With DFT (r2SCAN), we obtain for the 11 non-hydroxyl O atoms (those within 4 Å of the defect) at interstitial H (charge +1; as a hydroxyl; nearest metals Zn at 2.5 Å, In at 2.6 Å, Ga at 2.6 Å, Zn at 2.6 Å and Zn at 2.8 Å) in low-density a-InGaZnO4 model with ρ = 4.75 g·cm⁻³ (remark: not checked against measurements; a learned potential made the glass; includes a lasting rearrangement of the glass; without the cell's charged background, about 0.2 eV higher per unit of positive charge) a mean initial-state chemical shift in O 1s binding energy with respect to the same sites in the defect-free host of -0.22 eV.